Computed values

- the reaction CCHCHCHO* + O* → CCHCHCO* + OH* on Ru(10-11): rev-vdW-DF2 d<sub>TS</sub>(C-H), breaking bond 1.46 Å, TS H···O distance (bond formation) 1.31 Å, absolute value of the transition-state imaginary frequency, frozen slab 1621 1/cm, net charge on the adsorbate at the saddle point (Bader partitioning) -1.83 e, ZPE(TS) − ZPE(reactant state) -0.16 eV
- CH<sub>3</sub>C(CH<sub>2</sub>)NC* → CH<sub>3</sub>C(CH)NC* + H* on Ni(111): rev-vdW-DF2 d<sub>TS</sub>(C-H), breaking bond 1.66 Å, absolute value of the transition-state imaginary frequency, frozen slab 884 1/cm, net charge on the adsorbate at the saddle point (Bader partitioning) -0.62 e, ZPE(TS) − ZPE(reactant state) -0.15 eV
- the reaction CHCHCCHC* → CCHCCHC* + H* on Rh(111): rev-vdW-DF2 d<sub>TS</sub>(C-H), breaking bond 1.63 Å, absolute value of the transition-state imaginary frequency, frozen slab 824 1/cm, net charge on the adsorbate at the saddle point (Bader partitioning) -0.76 e, ZPE(TS) − ZPE(reactant state) -0.16 eV
- reaction CCCHCHCHO* + O* → CCCHCCHO* + OH* on the Cu(111) surface: rev-vdW-DF2 d<sub>TS</sub>(C-H), breaking bond 1.33 Å, TS H···O distance (bond formation) 1.32 Å, absolute value of the transition-state imaginary frequency, frozen slab 1269 1/cm, net charge on the adsorbate at the saddle point (Bader partitioning) -1.66 e, ZPE(TS) − ZPE(reactant state) -0.18 eV
- Mo(CH<sub>2</sub>CHCHCH<sub>2</sub>)* → Mo(CH<sub>2</sub>CHCHCH)* + H* on Mo(110): rev-vdW-DF2 d<sub>TS</sub>(C-H), breaking bond 1.66 Å, absolute value of the transition-state imaginary frequency, frozen slab 887 1/cm, net charge on the adsorbate at the saddle point (Bader partitioning) -1.21 e, ZPE(TS) − ZPE(reactant state) -0.12 eV
- CH<sub>3</sub>C(O)CC(CH<sub>3</sub>)O* → CH<sub>3</sub>C(O)CC(CH<sub>2</sub>)O* + H* on Ir(211): rev-vdW-DF2 (remark: the barrier may be too low, as DFT didn't follow the whole path) d<sub>TS</sub>(C-H), breaking bond 1.93 Å, absolute value of the transition-state imaginary frequency, frozen slab 105 1/cm, net charge on the adsorbate at the saddle point (Bader partitioning) -0.73 e, ZPE(TS) − ZPE(reactant state) -0.17 eV
- reaction Ta((CH3)3CN)(N(CH3)2)3* → Ta((CH3)3CN)(CH3NCH2)(N(CH3)2)2* + H* on Al-terminated Al3Ta(110): rev-vdW-DF2 (remark: the barrier may be too low, as DFT didn't follow the whole path) d<sub>TS</sub>(C-H), breaking bond 2.02 Å, absolute value of the transition-state imaginary frequency, frozen slab 165 1/cm, ZPE(TS) − ZPE(reactant state) -0.16 eV
- scission of CH<sub>3</sub>CH* into CH<sub>3</sub>C* and H* on the (011) face of PtSi terminated by Si (axes b < a < c): rev-vdW-DF2 d<sub>TS</sub>(C-H), breaking bond 1.84 Å, absolute value of the transition-state imaginary frequency, frozen slab 967 1/cm, net charge on the adsorbate at the saddle point (Bader partitioning) -1.23 e, ZPE(TS) − ZPE(reactant state) -0.17 eV
- surface dissociation step CH<sub>3</sub>CH<sub>2</sub>CH<sub>2</sub>C* + * → CH<sub>3</sub>CH<sub>2</sub>CHC* + H* on Al/Ni-terminated NiAl(110): rev-vdW-DF2 d<sub>TS</sub>(C-H), breaking bond 1.65 Å, absolute value of the transition-state imaginary frequency, frozen slab 874 1/cm, net charge on the adsorbate at the saddle point (Bader partitioning) -1.35 e, ZPE(TS) − ZPE(reactant state) -0.16 eV
- CH<sub>2</sub>C(O)CHC(CH)O* → CH<sub>2</sub>C(O)CHC(C)O* + H* on Co(0001): rev-vdW-DF2 d<sub>TS</sub>(C-H), breaking bond 1.65 Å, absolute value of the transition-state imaginary frequency, frozen slab 754 1/cm, net charge on the adsorbate at the saddle point (Bader partitioning) -1.79 e, ZPE(TS) − ZPE(reactant state) -0.12 eV
- the reaction CH2CHCHC* → CHCHCHC* + H* on Si-terminated hexagonal MoSi2(10-11): rev-vdW-DF2 (remark: the barrier may be too low, as DFT didn't follow the whole path) d<sub>TS</sub>(C-H), breaking bond 1.74 Å, absolute value of the transition-state imaginary frequency, frozen slab 685 1/cm, net charge on the adsorbate at the saddle point (Bader partitioning) -2.69 e, ZPE(TS) − ZPE(reactant state) -0.15 eV
- reaction WCp2* + O* → W(cyclo[CCHCHCHCH])(Cp)* + OH* on W(110): rev-vdW-DF2 d<sub>TS</sub>(C-H), breaking bond 1.58 Å, TS H···O distance (bond formation) 1.16 Å, absolute value of the transition-state imaginary frequency, frozen slab 1060 1/cm, net charge on the adsorbate at the saddle point (Bader partitioning) -2.09 e, ZPE(TS) − ZPE(reactant state) -0.10 eV
- CH<sub>4</sub>(ads) → CH<sub>3</sub>(ads) + H(ads) on C54-TiSi<sub>2</sub>(131) (Si/Ti termination, a < b < c): rev-vdW-DF2 d<sub>TS</sub>(C-H), breaking bond 1.75 Å, absolute value of the transition-state imaginary frequency, frozen slab 535 1/cm, net charge on the adsorbate at the saddle point (Bader partitioning) -0.68 e, ZPE(TS) − ZPE(reactant state) -0.19 eV
- H loss from adsorbed CH<sub>3</sub>C(CH<sub>3</sub>)CH<sub>3</sub> to give CH<sub>3</sub>C(CH<sub>2</sub>)CH<sub>3</sub>* and H* on β-Mo<sub>2</sub>N(001) with Mo/N termination: rev-vdW-DF2 d<sub>TS</sub>(C-H), breaking bond 1.55 Å, absolute value of the transition-state imaginary frequency, frozen slab 861 1/cm, net charge on the adsorbate at the saddle point (Bader partitioning) -0.45 e, ZPE(TS) − ZPE(reactant state) -0.14 eV
- scission of CH<sub>3</sub>N* into CH<sub>2</sub>N* and H* on γ-TiAl(110) terminated by Al: rev-vdW-DF2 d<sub>TS</sub>(C-H), breaking bond 1.57 Å, absolute value of the transition-state imaginary frequency, frozen slab 952 1/cm, net charge on the adsorbate at the saddle point (Bader partitioning) -2.04 e, ZPE(TS) − ZPE(reactant state) -0.11 eV